| compound | symmetry | system | theory | surface formation energy [J m-2] |
|---|---|---|---|---|
| (010)-oriented orthorhombic BaSrMgAs2 surface | Cmc2_1, No. 36 | 17.3 Å slab | HSE | 0.7 |